Computed values

Calculations on the C_O–C_O complex in ordered Hf0.5Zr0.5O2 [Pc] (polar orthorhombic phase, Hf and Zr in alternate (001) planes, charge 0, on the O site with 2 Hf at 2.12 to 2.24 Å and 2 Zr at 2.15 to 2.26 Å and the O site with 2 Hf at 2.13 to 2.25 Å and 2 Zr at 2.13 to 2.26 Å, atom: C with 1 C at 1.36 Å, 2 Zr at 2.19 to 2.23 Å and 2 Hf at 2.45 to 2.82 Å, part of the defect) with PBEsol ΔSCF on r2SCAN geometries (remark: such values missed their lab check) yield a core-level C 1s binding-energy shift (relative to C on O's site at charge -2) of 2.97 eV.
With ωB97M-V//PBE0-D3(BJ), we obtain for the gas-phase reaction P(OiPr)3 → PH(OiPr)2 + Me2CO (remark: not checked against measurements) a reaction enthalpy at 298 K of 125.8 kJ/mol, a Gibbs energy of reaction at 298 K and 1 bar of 68 kJ/mol, a Gibbs energy of reaction at 500 K and 1 bar of 27 kJ/mol and a Gibbs energy of reaction at 700 K and 1 bar of -13 kJ/mol.
With optB88-vdW//r2SCAN+rVV10, we obtain for MoF6 adsorbed on a full inhibitor layer of aniline (bound by aniline → C6H6N* + ½ H2; 4.5 per nm²), less one molecule per cell, on TiN(100) (clean surface) (1.78 nm² cell) (remark: not checked against measurements; it binds more strongly between the inhibitors; the adsorbed precursor is ionized, so this holds only at about one per cell) a molecular adsorption energy (negative if bound) of -1.36 eV.
Calculations on a C atom (bonded to F and 2 C, and to Ir of the surface; one of 2 alike) of intact adsorbed hexafluorobutadiene on O-covered Ir(111) (0.25 ML, fcc sites, 2×2) (coverage 0.98 per nm²) with PBEsol ΔSCF on r2SCAN+rVV10 geometries (remark: its lab check passed, but had no case like this; at best metastable, as a reacted form is lower; a bond of the surface opens) yield a core-level C 1s binding energy (from the Fermi level, calibrated to one measured line) of 286.32 eV.
With LDA, we obtain for rock-salt Ga0.75Sc0.25N doped with 16.7 at.% In (cation basis) (stress-free, one quasi-random Ga28Sc12In8N48 cell) (remark: the same calculation in HSE06 missed its lab check) a calculated band gap (counting any defect levels) of 1.27 eV.
Calculations on surface-bound Mo(CH3C(O)CHC(CH2)O) on molybdenum (321) with rev-vdW-DF2 yield a shortest bond from adsorbate Mo to surface Mo of 2.49 Å, a shortest bond from adsorbate C to surface Mo of 2.22 Å, a shortest bond from adsorbate H to surface Mo of 2.11 Å, a shortest bond from adsorbate O to surface Mo of 2.08 Å, a Mo-C bond length within the adsorbate of 2.54 Å and a longest C-C bond length within the adsorbate of 1.52 Å.
With DD-r2SCAN, we obtain for Be on Hf's site in monoclinic HfO2 [P21/c] (net spin 0 μB at charge 0 and 1 μB at charge -1, in a metastable form at charge 0) (remark: it has rearranged away from the named sites; the same atoms are lower as another defect; a lower electronic state was found; one charge is never the lowest (negative U); the host also self-traps holes; from an extrapolated curve; such barriers missed their lab check, and real ones can be far lower) a Marcus capture barrier (hole capture at charge -1) of 0.30 eV.
Calculations on the elementary step Mo(NH2)(OH)* → Mo(H2O)(NH)* on β-Mo2N(001) with Mo/N termination with harmonic transition-state theory on r2SCAN+rVV10//rev-vdW-DF2 (remark: the same calculation in rev-vdW-DF2 missed its lab check on barriers) yield a log10 of the backward rate constant in s⁻¹ (300 °C) of 8.9.